Calculated properties

crystal; space group; case; functional; remark; result
gas-phase dissociation SnCl4(NMe3) → SnCl4 + NMe3; -; -; ωB97M-V//ωB97X-D3(BJ); not checked against measurements; bond dissociation energy at 0 K 0.80 eV
TaN (tantalum nitride); P-6m2; WC-type structure, under a constant hydrostatic tension of 2 GPa, in tension along [2-1-10], other stresses relaxed, stress and strain counted from the hydrostatic state; r²SCAN; -; true tensile stress (at 30% tensile strain) 61.0 GPa
bare TiN(100); -; "reaction Mo(PhEt)2 → Mo(PhEt)* + PhEt* (Mo(PhEt)2 = bis(ethylbenzene)molybdenum) at a full inhibitor layer of trimethoxy(propyl)silane (bound by Si(nPr)(OMe)3 → SiC5H13O2* + CH3O*; 1.7 per nm²), 1.78 nm² cell"; rev-vdW-DF2//r2SCAN+rVV10; "not checked against measurements; from a constrained structure, not a true saddle"; "transition-state energy (relative to the separated reactants) 4.35 eV; activation barrier (from the adsorbed state) 4.84 eV; shift of the transition-state energy by the inhibitor (inhibited less uninhibited surface, each at its best site) 4.14 eV"
amorphous InGaZnO4 with 6.9 OH groups/nm²; -; Si atom (bonded to 3 H and N, and to O of the surface) of intact adsorbed trisilylamine, coverage 0.86 per nm²; HSE06 ΔSCF on r2SCAN+rVV10 geometries; "its lab check passed, but had no case like this; one small patch, and a learned potential made the glass; the surface is metastable, as it has a lower form; at best metastable, as a reacted form is lower"; core-level Si 2p3/2 binding energy (from the vacuum level of the adsorbate-free surface, calibrated to one measured line) 105.85 eV
sphalerite-structure Al0.67Sc0.33N:In (4.17 at.% of cations); -; stress-free, one quasi-random Al30Sc16In2N48 cell; r2SCAN+rVV10; -; "effective coordination number of Al 4.0; mean bond length of Al 1.912 Å; effective coordination number of Sc 4.0; mean bond length of Sc 2.075 Å; effective coordination number of In 4.0; mean bond length of In 2.131 Å"
amorphous Al2O3 with 7.2 OH/nm²; -; "bis(ethylcyclopentadienyl)ruthenium adsorbed on a full inhibitor layer of butylphosphonic acid (bound by BuPO3H2 + OH* → PC4H10O3* + H2O; 5.4 per nm²), 1.11 nm² cell"; transition-state theory on r2SCAN+rVV10; "not checked against measurements; one patch of a glass that a learned potential made; the reference layer relaxed to a lower form; the slab has a lower form; with estimated vibrations"; "Arrhenius activation energy of molecular desorption (250 °C) 0.62 eV; log10 of the prefactor of molecular desorption in s⁻¹ (250 °C) 18.2; log10 of the rate constant of molecular desorption in s⁻¹ (150 °C) 10.8; log10 of the rate constant of molecular desorption in s⁻¹ (250 °C) 12.3"
amorphous gallium-zinc oxide (2:1 Ga:Zn); -; "O atom (bonded to 3 Ga; 2.92 Å from the defect) at interstitial H (charge -1; as a hydroxyl; nearest metals Ga at 2.4 Å, Ga at 2.4 Å, Ga at 2.5 Å, Ga at 2.5 Å and Ga at 2.6 Å)"; LAK on r2SCAN geometries; "such values missed their lab check; a learned potential made the glass; metals trap two of the electrons, and in HSE06 such forms are almost never as stable as charge +1"; quadrupole coupling C_Q of ¹⁷O 3.62 MHz
gas-phase dissociative ionization e⁻ + LaCl3(OMe2) → LaCl3 + Me2O⁺ + 2 e⁻; -; -; PBE0-D3(BJ)//ωB97X-D3(BJ); not checked against measurements; thermochemical threshold energy at 0 K 10.74 eV
tetragonal GeO2; -; Ta incorporated on the Ge sublattice, charge +1, atom: O with 2 Ge at 1.89 Å and 1 Ta at 1.97 Å, 2.0 Å from the defect; PBEsol ΔSCF on r2SCAN geometries; such values missed their lab check; core-level O 1s binding-energy shift (relative to the perfect crystal) 0.51 eV
B–As pair (neutral atoms, isolated); -; lowest electronic state found, spin-unrestricted; scalar-relativistic r2SCAN; -; "expectation value of S² (0.8 Å apart) 0.00; expectation value of S² (0.9 Å apart) 0.00; expectation value of S² (1 Å apart) 0.00; expectation value of S² (1.1 Å apart) 0.00; expectation value of S² (1.2 Å apart) 0.00; expectation value of S² (1.3 Å apart) 0.00"
CuAl intermetallic; C2/m; off-center Cl on Cu's site, the 4i Cu site whose nearest neighbor is Al at 2.38 Å, cell with β = 125°; GGA-PBEsol; "not checked against measurements; a host atom left its site as it relaxed"; "formation energy relative to that of Cl's most stable site (extreme Cu-rich limit, where a native defect costs no energy) 0.17 eV; formation energy relative to that of Cl's most stable site (extreme Al-rich limit, where a native defect costs no energy) 0.00 eV; formation energy relative to that of Cl's most stable site (chemical potentials midway between their two extremes) 0.00 eV"
a-InGaZnO (In:Ga:Zn = 2:1:1); -; O atom (bonded to 3 In and 1 Zn at 2.10 to 2.15 Å), defect-free, quenched sample 7; LAK on r2SCAN geometries; "such values missed their lab check; a learned potential made the glass; the sign means little, as η is near 1"; quadrupole coupling C_Q of ¹⁷O 2.45 MHz